Calculated properties

When a neutral Si monovacancy in ZrMnSi2 (space group Pbam) (Wyckoff position 4h (0.04, 0.62, 0.5), in the Si-rich limit) is calculated with r²SCAN, the formation energy is 2.10 eV.
We ran r²SCAN on a neutral Zn monovacancy in ordered Mg0.5Zn0.5Se0.5S0.5 (space group R3m) (Zn-rich) and found that its formation energy is 4.27 eV.
We ran r²SCAN on a neutral Cu monovacancy in CuIr2O6 (space group P4_2/mnm) (Cu-rich) and found that its formation energy is 2.79 eV.
We ran r2SCAN+U on a neutral P monovacancy in BaMn2O(PO4)2 (space group C2) (P-rich) and found that its formation energy is 11.55 eV.
We ran r²SCAN on a neutral O vacancy in Gd2Mo3O12 (space group Pba2) (site 4c at 0.16 0.16 0.43, O-rich) and found that its formation energy is 5.11 eV.
When a neutral Ge vacancy in SrZn2Ge2 (space group I4/mmm) (Ge-rich) is calculated with r²SCAN, the formation energy is 1.09 eV.
When a neutral Nb monovacancy in CuNbTe2 (space group P2_1/m) (Nb-rich) is calculated with r²SCAN, the formation energy is 1.58 eV.
We ran r²SCAN on a neutral Sr monovacancy in CaFe2O4-type SrY2O4 (Sr-rich) and found that its formation energy is 8.36 eV.
We ran r²SCAN on a neutral Si monovacancy in YMnSi (space group P4/nmm) (Si-rich) and found that its formation energy is 3.27 eV.
When a neutral Si monovacancy in Ni7PtSi8 (space group P-1) (2i site at (0.21, 0.62, 0.14), Si-rich conditions) is calculated with r²SCAN, the formation energy is 1.34 eV.
We ran r²SCAN on a neutral Nd vacancy in BaNd2O4 (space group Pnma) (site 4c at 0.08 0.25 0.39, Nd-rich) and found that its formation energy is 11.84 eV.
We ran r²SCAN on a neutral S vacancy in GeSiS4 (space group I-4) (S-rich) and found that its formation energy is 2.02 eV.